NaO3 (Imm2) was studied in GGA-PBE, where its net magnetization equals 0.00 μB per atom.
LiMgCu (I4mm) was studied in r²SCAN, where its net magnetization equals 0.00 μB per atom.